{"compound": "ZnB28N28", "space_group": "No. 150", "method": "r²SCAN+D4", "density [g/cm3]": 2.01, "energy above the lowest-energy combination of other phases [meV per atom]": 39}
{"compound": "Ni3CoO4", "space_group": "No. 166", "method": "r²SCAN+U", "density [g/cm3]": 6.69, "energy above the lowest-energy combination of other phases [meV per atom]": 2}
{"compound": "CaThB2N2", "space_group": "Amm2", "method": "r2SCAN", "density [g/cm3]": 6.88, "energy above the lowest-energy combination of other phases [meV per atom]": 79, "atomization energy per atom [eV per atom]": 6.18, "electronic DOS g(EF) [per eV per atom]": 0.29}
{"compound": "Hg3PoF6", "space_group": "No. 148", "method": "optB86b-vdW", "density [g/cm3]": 7.97}